an O vacancy with added H and OH near the interface of SiO2 on Si0.5Ge0.5(001) strained to Si (Si<sub>0.5</sub>Ge<sub>0.5</sub> side of interface 1, d = 0.3 Å) was studied in r²SCAN (remark: one site in one model; a lower structure may be missing; not checked against measurements), where its binding energy (positive if bound) relative to a free H atom and a free OH radical (charge 0 before and after) equals 6.67 eV, its binding energy (positive if bound) relative to a free H atom and a free OH radical (Fermi level at the VBM of Si0.5Ge0.5) equals 6.67 eV, its binding energy (positive if bound) relative to a free H atom and a free OH radical (Fermi level at mid-gap of Si0.5Ge0.5) equals 6.67 eV and its binding energy (positive if bound) relative to a free H atom and a free OH radical (Fermi level at the CBM of Si0.5Ge0.5) equals 6.67 eV.

Within HSE06, a regular C-C bond with added H and OH near the interface of SiO2 on the polar faces of 4H-SiC (model 4) (1.1 Å inside 4H-SiC from interface 1, SiO<sub>2</sub>/4H-SiC on the (0001) Si face) (remark: one site in one model; a lower structure may be missing; the defect moves or rebonds away from this site; its depth differs with its charge; not checked against measurements) is found to have a binding energy (positive if bound) relative to a free H atom and a free OH radical (charge -2 before and after) of 6.10 eV and a binding energy (positive if bound) relative to a free H atom and a free OH radical (Fermi level at the CBM of 4H-SiC) of 4.31 eV.